Calculated properties

Task: estimate the PBEsol result for the Cs₂AuMnBr₆(100) surface (I4/mmm) (d_slab = 15.4 Å).
Answer: E_surf 0.12 J/m2

Task: estimate the optPBE-vdW result for the La₂AuGe(110) surface (Fm3̄m) (d_slab = 7.9 Å) (remark: doubtful: it includes the strain energy of another functional's geometry).
Answer: E_surf 0.84 J/m2

Q: What does MACE-MPA-0 (machine-learned potential) give for the ordered Ta₀.₁Nb₀.₉(110) surface (P4/mmm) (d_slab = 6.9 Å)?
A: The E_surf is 2.05 J/m2.

Task: estimate the PBEsol result for the Zr₃TiMo₂N₆(100) surface (C2/m) (d_slab = 15.5 Å).
Answer: E_surf 2.03 J/m2

Task: estimate the PBEsol result for the Ra₂LuMoO₆(110) surface (Fm3̄m) (d_slab = 8.9 Å).
Answer: E_surf 1.26 J/m2

Task: estimate the PET-OMat-S (machine-learned potential) result for the (110) surface of Hf2FeCu (P4/mmm) (8.8 Å film).
Answer: E_surf 1.55 J/m2

Task: estimate the SevenNet-l3i5 (machine-learned potential) result for the KRuO₃(101̄1) surface (R3̄m) (d_slab = 8.9 Å).
Answer: E_surf 0.23 J/m2

Task: estimate the PBEsol result for the (10-10) surface of La3RhAl3Sn2 (P-62m) (6.4 Å film).
Answer: E_surf 0.97 J/m2

Task: estimate the MACE-MPA-0 (machine-learned potential) result for the ordered Mg₀.₇₅Zn₀.₂₅O(010) surface (Cm) (d_slab = 6.6 Å).
Answer: E_surf 1.25 J/m2

Task: estimate the r2SCAN+SOC result for the (001) surface of Ag2In (Cmcm) (7.2 Å film) (remark: doubtful: it includes the strain energy of another functional's geometry).
Answer: E_surf 0.69 J/m2

Q: What does r2SCAN give for the (10-10) surface of Mg3Rh2NiIn3 (P-62m) (13.1 Å film)?
A: The E_surf is 1.33 J/m2.

Q: What does HSE06 give for the Hf₆GaSb₂(101̄0) surface (P6̄2m) (d_slab = 19.4 Å) (remark: doubtful: it includes the strain energy of another functional's geometry)?
A: The E_surf is 1.78 J/m2.